compound & case & method & remark & energy of mixing from PbI2 and PbBr2 as such sheets [meV/atom] \\
\hline
lead bromoiodide (PbIBr) & 2D sheet & PBEsol & doubtful: it includes the strain energy of another functional's geometry & 3.041 \\